Calculated properties

## Mo2NiCuAl6 (Amm2)
LDA results
density of states within about 0.2 eV of the Fermi level: 0.449 states/eV per atom

## VCrB2 (Amm2), (001) biaxial strain, ε = +2.25%
revTPSS results
calculated band gap: 0.00 eV

## Ca6AlFeO2 (Fm-3m)
r²SCAN results
formation energy: -1.13 eV/atom

## Lu3NiAl3Ge2 (P-62m)
GGA-PBEsol results
volume: 17.8 Å³/atom

## YGaPbSi (P4/mmm)
SevenNet-l3i5 (machine-learned potential) results
shear modulus (Hill average): 12.93 GPa
Young's modulus (Hill average): 36.13 GPa
elastic constant C11: 79.53 GPa
elastic constant C12: 63.47 GPa
elastic constant C13: 45.53 GPa
elastic constant C33: 68.06 GPa

## CsCl-type RhGa
LDA results
bulk modulus: 229 GPa

## ZrAlGe (Cmcm)
PET-OMat-S (machine-learned potential) results
formation energy: -0.56 eV/atom

## KYZnCl6 (P312)
GGA-PBEsol results
mean electron effective mass: 0.74 m_e

## Ti6PtIn (Pm-3)
PBEsol+DMFT results
largest lasting moment of a d shell in the paramagnet: 0.224 μB
largest instantaneous moment of a d shell: 1.660 μB
mass enhancement of the quasiparticles: 1.235

## Pd5Zn3 (Cmmm), (010) biaxial strain, ε = -3%
GGA-PBEsol results
density of states within about 0.2 eV of the Fermi level: 0.351 states/eV per atom
energy relative to the unstrained cell: 20.62 meV/atom
mean in-plane stress, positive in tension: -8.333 GPa

## CO2 (Pa-3), under 1 GPa
r2SCAN+D4 results
remark: doubtful
hole mass (harmonic mean over directions): 3.836 m_e

## Li2MgSiS4 (I-4), (001) biaxial strain, ε = +1%
GGA-PBEsol results
energy relative to the unstrained cell: 0.381 meV/atom
mean in-plane stress, positive in tension: 0.339 GPa

## TiNb2WCo2 (I4mm)
r²SCAN results
density of states within about 0.4 eV of the Fermi level: 1.041 states/eV per atom

## In2ScAl2N5 (I-4m2)
GGA-PBEsol results
mean electron effective mass: 0.21 m_e

## MnFe3PtNi (Pmm2)
GGA-PBEsol results
remark: doubtful
density of states within about 0.2 eV of the Fermi level: 0.943 states/eV per atom
spin polarisation near the Fermi level: -14.37 %
largest spin moment on one atom: 2.590 μB
magnetocrystalline anisotropy (positive for an easy axis): 0.030 meV/atom
magnetocrystalline anisotropy per volume (positive for an easy axis): 0.411 MJ/m³
orbital moment of the most magnetic element: 0.058 μB

## IrCu (Pm-3m)
PET-OMat-S (machine-learned potential) results
elastic constant C11: 220.0 GPa
elastic constant C12: 220.0 GPa
elastic constant C44: 129.1 GPa

## ordered VPtS3Te0.5Se0.5 (Cm)
HSE06 results
net magnetic moment: 0.21 μB/atom

## Be2Hg2ZnTe5 (I-4m2)
GGA-PBEsol results
remark: doubtful
mean electronic relative permittivity: 11.64
long-wavelength refractive index (mean over directions): 3.412

## TiZnCd2 (P4/mmm)
r²SCAN results
remark: doubtful: a missing or small moment may come from starting with too little spin, or none
bulk modulus: 93 GPa

## Nb3PbO6 (P6_322)
LDA results
calculated band gap: 0.00 eV

## CoPt (Pmma), under 20 GPa
LDA (VWN) results
net magnetic moment: 1.08 μB/atom
experimental value: CoPt (L1_0, P4/mmm) at ambient pressure: saturation moment per atom = 0.95 μB (sample only partially ordered, neutron diffraction)

## Al5N3As2 (R3m)
SG4 results
remark: doubtful: it includes the strain energy of another functional's geometry
formation energy: -0.64 eV/atom

## ordered In0.8Al0.2As0.4Sb0.6 (Imm2)
GGA-PBEsol results
calculated band gap: 0.00 eV

## AgGaCl4 (P-1)
PBEsol+D3(BJ) results
calculated band gap: 2.83 eV

## V2CrTe6 (C2/m)
vdW-DF results
remark: doubtful: it includes the strain energy of another functional's geometry
formation energy: -0.27 eV/atom

## Sn3GeTe4 (Fmmm)
HSE06 results
calculated band gap: 0.00 eV

## Li2CN2 (I4/mmm), (001) biaxial strain, ε = +0.5%
GGA-PBEsol results
hole mass (harmonic mean over directions): 1.110 m_e
energy relative to the unstrained cell: 0.066 meV/atom
mean in-plane stress, positive in tension: 0.323 GPa

## ordered Ge0.125Si0.875 (Cm), (010) biaxial strain, ε = +1.6%
HSE06@PBE results
calculated band gap: 0.99 eV

## CoNi3Sn2 (P-3m1)
r²SCAN results
volume: 13.5 Å³/atom

## Sr2LuInTe4 (P2/m)
r²SCAN results
shortest distance from In to its first shell of neighbours: 3.263 Å
longest distance from In to its first shell of neighbours: 3.304 Å

## PbTiGe2O7 (C2)
SevenNet-0 (machine-learned potential) results
volume: 13.4 Å³/atom

## Ca2Cu5Al2 (P4/mmm)
optPBE-vdW results
volume: 17.9 Å³/atom